Simulation summary

Crystal & Space group & Case & Method & Result \\
\hline
K2CuNbS4 & Fddd & - & the Bethe-Salpeter equation (on r2SCAN's bands) & Bethe-Salpeter binding energy Eb of the first singlet exciton 1.006 eV; energy offset ΔE of the lowest optically bright exciton from the lowest singlet state 371 meV; first bright exciton's total oscillator strength 0.14 per nm³; f_osc (first bright exciton, optimal polarization) 0.4 per nm³; energy of the lowest singlet exciton relative to the lowest triplet 176.4 meV \\
GeWO4 & C2/c & - & r2SCAN+D4 & ΔEf -1.84 eV/atom \\
Ag2Cd5In4Se12 & P21 & - & r2SCAN+rVV10 & cell volume per atom 28.2 Å^3/atom \\
Ba2ZnCl6 & Fm-3m & temperature: 600, doping: 21 & scattering in proportion to the density of states in r2SCAN & n-type Seebeck coefficient S (n = 10²¹ cm⁻³, T = 600 K, τ⁻¹ ∝ DOS) -25 μV/K; thermoelectric power for 10²¹ holes/cm³ at 600 K assuming a relaxation time inversely proportional to the density of states 183 μV/K \\